monoclinic Ge$_{2}$Mn$_{5}$O$_{20}$Ti$_{3}$ [#10] | r²SCAN+U | density ρ: 5.07 g/cm3 | signed distance to the hull of all other phases (positive above): 9 meV/atom
rhombohedral Mg$_{3}$N$_{2}$O$_{2}$Ta [#166] | DFT-r2SCAN | density ρ: 6.62 g/cm3 | signed distance to the hull of all other phases (positive above): 57 meV/atom | cohesive energy E$_{c}$: 5.65 eV per atom | DOS at the Fermi level: 0.12 per eV per atom
monoclinic AlK$_{5}$O$_{4}$ [#14] | DFT-r2SCAN | density ρ: 2.55 g/cm3 | signed distance to the hull of all other phases (positive above): -13 meV/atom | cohesive energy E$_{c}$: 3.80 eV per atom
Na4Ga3Ti3O12I [P-43n] | DFT-r2SCAN | density ρ: 3.01 g/cm3 | cohesive energy E$_{c}$: 5.20 eV per atom
cubic LaPt$_{3}$Se$_{4}$ [#223] | DFT-r2SCAN | density ρ: 9.85 g/cm3 | signed distance to the hull of all other phases (positive above): 84 meV/atom | cohesive energy E$_{c}$: 4.80 eV per atom | DOS at the Fermi level: 0.40 per eV per atom
rhombohedral Bi$_{2}$InTe$_{4}$ [#166] | optB86b-vdW | density ρ: 7.45 g/cm3 | DOS at the Fermi level: 0.568 per eV per atom
Sc12Ti5N18 [P-1] | DFT-r2SCAN | density ρ: 4.44 g/cm3 | signed distance to the hull of all other phases (positive above): 17 meV/atom | cohesive energy E$_{c}$: 6.56 eV per atom | DOS at the Fermi level: 0.14 per eV per atom
hexagonal GaTe [P63/mmc] | r²SCAN+rVV10 | density ρ: 5.38 g/cm3 | signed distance to the hull of all other phases (positive above): -83 meV/atom | cohesive energy E$_{c}$: 3.18 eV per atom; vs experiment: GaTe (monoclinic, C2/m): density = 5.44 g/cm³
HgInPb3Bi [P-6] | DFT (LDA) | density ρ: 11.58 g/cm3 | signed distance to the hull of all other phases (positive above): 47 meV/atom | DOS at the Fermi level: 0.54 per eV per atom
AlSnF5 [C2/m] | DFT-r2SCAN | density ρ: 4.16 g/cm3 | signed distance to the hull of all other phases (positive above): 20 meV/atom | cohesive energy E$_{c}$: 4.83 eV per atom
MgV2O5 [Cmcm] | r²SCAN+U | density ρ: 3.39 g/cm3 | signed distance to the hull of all other phases (positive above): 20 meV/atom
orthorhombic OsSb$_{2}$ [#58] | r²SCAN+rVV10 | density ρ: 11.19 g/cm3 | signed distance to the hull of all other phases (positive above): -64 meV/atom | cohesive energy E$_{c}$: 4.79 eV per atom; vs experiment: density = 11.31 g/cm³ (loellingite)
cubic ClS$_{3}$Y$_{3}$ [#221] | DFT-r2SCAN | density ρ: 4.06 g/cm3 | signed distance to the hull of all other phases (positive above): 350 meV/atom | cohesive energy E$_{c}$: 5.26 eV per atom | DOS at the Fermi level: 0.25 per eV per atom
SrIn2AsP [Pnma] | r²SCAN+rVV10 | density ρ: 5.20 g/cm3 | signed distance to the hull of all other phases (positive above): 3 meV/atom | cohesive energy E$_{c}$: 3.55 eV per atom
rhombohedral C$_{3}$Nb$_{4}$ [#166] | DFT-r2SCAN | density ρ: 7.74 g/cm3 | signed distance to the hull of all other phases (positive above): 27 meV/atom | cohesive energy E$_{c}$: 7.57 eV per atom | DOS at the Fermi level: 0.26 per eV per atom
CuAl4O8H3 [R-3m] | DFT-r2SCAN | density ρ: 3.83 g/cm3 | signed distance to the hull of all other phases (positive above): 26 meV/atom | cohesive energy E$_{c}$: 5.42 eV per atom
laurite (RuS$_{2}$) | DFT-r2SCAN | density ρ: 6.14 g/cm3 | signed distance to the hull of all other phases (positive above): -413 meV/atom | cohesive energy E$_{c}$: 4.77 eV per atom; vs experiment: density = 6.211 g/cm³ (laurite, calculated from X-ray cell), cohesive energy = 4.87 eV per atom (heats of formation)
cubic F$_{6}$K$_{2}$Ni [#225] | DFT-r2SCAN | density ρ: 3.22 g/cm3 | signed distance to the hull of all other phases (positive above): -76 meV/atom | cohesive energy E$_{c}$: 3.76 eV per atom
hexagonal C$_{6}$Ga$_{8}$Y$_{3}$ [#191] | rev-vdW-DF2 | density ρ: 5.19 g/cm3 | signed distance to the hull of all other phases (positive above): 101 meV/atom | DOS at the Fermi level: 0.21 per eV per atom
monoclinic Bi$_{2}$HfO$_{4}$S [#14] | r²SCAN+rVV10 | density ρ: 9.49 g/cm3 | signed distance to the hull of all other phases (positive above): 20 meV/atom | cohesive energy E$_{c}$: 5.41 eV per atom
tetragonal MgTe$_{2}$Zn [#122] | DFT-r2SCAN | density ρ: 4.60 g/cm3 | signed distance to the hull of all other phases (positive above): 14 meV/atom | cohesive energy E$_{c}$: 2.73 eV per atom
NiGe(BO3)2 [R-3] | r²SCAN+U | density ρ: 4.82 g/cm3 | signed distance to the hull of all other phases (positive above): -12 meV/atom
cubic ReTaW$_{2}$ [#225] | DFT-HSE06 | density ρ: 19.19 g/cm3 | signed distance to the hull of all other phases (positive above): 188 meV/atom
Rb2NiZn6 [P321] | DFT-PBEsol | density ρ: 4.29 g/cm3 | DOS at the Fermi level: 0.45 per eV per atom